Calculated properties

compound; system; functional; remark; result
a free-standing (111) film of 8 cation layers cut from polar orthorhombic (Pca21) HfO2; polar axis c, with 4 H2O taken up on each face and 1 × (H⁺ taken off on the positive face and H⁺ added on the negative face) per 45 Å² cell; r2SCAN+rVV10; not checked against measurements; "vertical distance from cation layer 1 to cation layer 2, counted from the surface with positive bound charge 2.942 angstrom; vertical distance from cation layer 2 to cation layer 3, counted from the surface with positive bound charge 2.938 angstrom; vertical distance from cation layer 3 to cation layer 4, counted from the surface with positive bound charge 2.938 angstrom; vertical distance from cation layer 4 to cation layer 5, counted from the surface with positive bound charge 2.938 angstrom; vertical distance from cation layer 5 to cation layer 6, counted from the surface with positive bound charge 2.939 angstrom; vertical distance from cation layer 6 to cation layer 7, counted from the surface with positive bound charge 2.938 angstrom"
a free-standing (101) film of 2 cation layers cut from tetragonal (P42/nmc) ZrO2; indexed on a 3.6 × 3.6 × 5.2 Å cell, bare; r2SCAN+rVV10; not checked against measurements; cation layer 1–2 spacing (surface layer = 1, avg. of both sides) 2.850 angstrom